Simulation summary

VCo₃Se₂S₂ [Cmm2]
functional: r2SCAN
average Co Bader charge: 0.61 e
average V Bader charge: 1.31 e
average Se Bader charge: -0.70 e
average S Bader charge: -0.88 e

CuLaCa₂Ba [P4/mmm]
functional: r2SCAN
average Ba Bader charge: 0.59 e
average Ca Bader charge: 1.10 e
average La Bader charge: -0.16 e
average Cu Bader charge: -2.62 e

Hf5Ru4Cu [P4/mmm]
functional: r2SCAN
average Hf Bader charge: 1.54 e
average Ru Bader charge: -1.62 e
average Cu Bader charge: -1.22 e

AlGaV₄ [P4/mmm]
functional: r2SCAN
average V Bader charge: 0.22 e
average Ga Bader charge: -0.78 e
average Al Bader charge: -0.08 e

Pt₉PdMg₂ [P4/mmm]
functional: r2SCAN
average Mg Bader charge: 1.66 e
average Pd Bader charge: 0.18 e
average Pt Bader charge: -0.39 e

Ga₄Ru₃Ni [Pmmm]
functional: r2SCAN
average Ni Bader charge: -0.24 e
average Ru Bader charge: -0.63 e
average Ga Bader charge: 0.53 e

Bi₂In₂Ba [P6₃/mmc]
functional: r²SCAN+rVV10
average Ba Bader charge: 1.27 e
average In Bader charge: 0.32 e
average Bi Bader charge: -0.95 e

Zn₂Pd₃Ca [P6/mmm]
functional: r2SCAN
average Ca Bader charge: 1.46 e
average Pd Bader charge: -0.64 e
average Zn Bader charge: 0.24 e

RbScCr2O8 [C2/m]
functional: r2SCAN
average Rb Bader charge: 0.92 e
average Sc Bader charge: 2.18 e
average Cr Bader charge: 2.22 e
average O Bader charge: -0.94 e

CuNi₂Zr₂ [Immm]
functional: r2SCAN
average Zr Bader charge: 1.42 e
average Ni Bader charge: -1.14 e
average Cu Bader charge: -0.57 e

Sn₂Ni [P1̄]
functional: r2SCAN
average Ni Bader charge: -0.47 e
average Sn Bader charge: 0.23 e

alpha-arsenic
functional: r²SCAN+rVV10
average As Bader charge: 0.00 e